Simulation summary

At the HSE06 level, F<sub>2</sub>FeO<sub>2</sub>Sr<sub>2</sub> (space group I4/mmm, No. 139) (remark: without LO-TO splitting) shows a highest zone-center phonon frequency of 484 cm-1.

According to PET-MAD-S 1.6 (machine-learned potential), Ga<sub>2</sub>GeTe (space group I-42d, No. 122) (remark: without LO-TO splitting) has a highest zone-center phonon frequency of 295 cm-1.

According to HSE06, AsMg<sub>2</sub>Pt<sub>3</sub> (space group R-3m, No. 166) (remark: without LO-TO splitting) has a highest zone-center phonon frequency of 286 cm-1.

At the r²SCAN level, Al<sub>2</sub>As<sub>3</sub>Ga<sub>2</sub>Sb (space group C2, No. 5) (-3% biaxial strain in the (001) plane) (remark: without LO-TO splitting) shows a highest zone-center phonon frequency of 375 cm-1.